Simulation summary

r2SCAN+D3 run on InZrSe2S (P-3m1), (0001) surface finished: surface energy γ = 0.2 J m-2
DFT (r2SCAN) run on Al2Y4O (I4/mmm, No. 139), (001) face finished: surface energy γ = 0.8 J m-2